Computed values

BeCdHg2Te4 in P-42m / PET-OMAD-S+D3(BJ) (machine-learned potential) / c44 20.99 GPa / Poisson's ratio from the Hill-averaged bulk and shear moduli 0.363 / polycrystalline longitudinal elastic wave velocity v_l 3.109 km/s / polycrystalline shear wave velocity 1.442 km/s / elastic Debye temperature θ_D 156.1 K
RbCdYBr6 in P312 / PET-OMAD-S (machine-learned potential) / c44 4.91 GPa / Poisson's ratio from the Hill-averaged bulk and shear moduli 0.336 / polycrystalline longitudinal elastic wave velocity v_l 2.066 km/s / polycrystalline shear wave velocity 1.026 km/s / elastic Debye temperature θ_D 102.9 K
BaPtN in P42/mmc / MACE-MPA-0 (machine-learned potential) / c44 26.68 GPa / Poisson's ratio from the Hill-averaged bulk and shear moduli 0.324 / polycrystalline longitudinal elastic wave velocity v_l 3.564 km/s / polycrystalline shear wave velocity 1.819 km/s / elastic Debye temperature θ_D 219.2 K
PtPdCo4 in F-43m / GGA-PBEsol / c44 96.45 GPa / highest phonon frequency at q = 0 for the cell used in the calculation 392.8 cm-1 / maximum spin magnetic moment on a single atom 1.851 μ_B / Poisson's ratio from the Hill-averaged bulk and shear moduli 0.339 / polycrystalline longitudinal elastic wave velocity v_l 5.255 km/s / polycrystalline shear wave velocity 2.596 km/s
Hf3Ru2Ni in P4/mmm / SevenNet-l3i5 (machine-learned potential) / c44 26.82 GPa / Poisson's ratio from the Hill-averaged bulk and shear moduli 0.412 / polycrystalline longitudinal elastic wave velocity v_l 4.178 km/s / polycrystalline shear wave velocity 1.613 km/s / elastic Debye temperature θ_D 211.9 K
Al4PAs2Sb in R3m / MACE-MPA-0 (machine-learned potential) / c44 29.31 GPa / Poisson's ratio from the Hill-averaged bulk and shear moduli 0.313 / empirically predicted hardness H_V 4.876 GPa / polycrystalline longitudinal elastic wave velocity v_l 5.777 km/s / polycrystalline shear wave velocity 3.014 km/s / elastic Debye temperature θ_D 348.2 K
Al3As2Sb in P3m1 / PET-MAD-S 1.6 (machine-learned potential) / c44 29.19 GPa / Poisson's ratio from the Hill-averaged bulk and shear moduli 0.265 / empirically predicted hardness H_V 5.256 GPa / polycrystalline longitudinal elastic wave velocity v_l 5.283 km/s / polycrystalline shear wave velocity 2.989 km/s / elastic Debye temperature θ_D 338.3 K
RbCaSbI6 in P312 / PET-OMAD-S (machine-learned potential) / c44 3.95 GPa / Poisson's ratio from the Hill-averaged bulk and shear moduli 0.327 / polycrystalline longitudinal elastic wave velocity v_l 1.856 km/s / polycrystalline shear wave velocity 0.941 km/s / elastic Debye temperature θ_D 87.36 K
K4Na2PBi in P-6m2 / PET-OMat-S (machine-learned potential) / c44 7.60 GPa / Poisson's ratio from the Hill-averaged bulk and shear moduli 0.267 / polycrystalline longitudinal elastic wave velocity v_l 3.121 km/s / polycrystalline shear wave velocity 1.760 km/s / elastic Debye temperature θ_D 176.3 K
Ba2AgCuBi2 in P-6m2 / MACE-MPA-0 (machine-learned potential) / c44 20.73 GPa / Poisson's ratio from the Hill-averaged bulk and shear moduli 0.245 / polycrystalline longitudinal elastic wave velocity v_l 2.828 km/s / polycrystalline shear wave velocity 1.644 km/s / elastic Debye temperature θ_D 170.5 K
Bi2Sc2AlN5 in R3m / PET-OMat-S (machine-learned potential) / c44 88.68 GPa / Poisson's ratio from the Hill-averaged bulk and shear moduli 0.283 / polycrystalline longitudinal elastic wave velocity v_l 5.649 km/s / polycrystalline shear wave velocity 3.109 km/s / elastic Debye temperature θ_D 439.0 K
CaPtAu2 in P4/mmm / MACE-MPA-0 (machine-learned potential) / c44 36.04 GPa / Poisson's ratio from the Hill-averaged bulk and shear moduli 0.379 / polycrystalline longitudinal elastic wave velocity v_l 3.289 km/s / polycrystalline shear wave velocity 1.452 km/s / elastic Debye temperature θ_D 183.4 K
Ba5Ga in P4/mmm / MACE-MPA-0 (machine-learned potential) / c44 7.24 GPa / Poisson's ratio from the Hill-averaged bulk and shear moduli 0.259 / polycrystalline longitudinal elastic wave velocity v_l 2.423 km/s / polycrystalline shear wave velocity 1.381 km/s / elastic Debye temperature θ_D 121.8 K
In4Al2As3Bi3 in P3m1 / GGA-PBEsol / c44 15.52 GPa / Poisson's ratio from the Hill-averaged bulk and shear moduli 0.336 / polycrystalline longitudinal elastic wave velocity v_l 3.308 km/s / polycrystalline shear wave velocity 1.645 km/s / elastic Debye temperature θ_D 175.3 K
ZrRhNiGa in F-43m / GGA-PBEsol / c44 47.86 GPa / Poisson's ratio from the Hill-averaged bulk and shear moduli 0.445
Ti4WRu in P4/mmm / MACE-MPA-0 (machine-learned potential) / c44 38.09 GPa / Poisson's ratio from the Hill-averaged bulk and shear moduli 0.357 / polycrystalline longitudinal elastic wave velocity v_l 5.001 km/s / polycrystalline shear wave velocity 2.355 km/s / elastic Debye temperature θ_D 314.2 K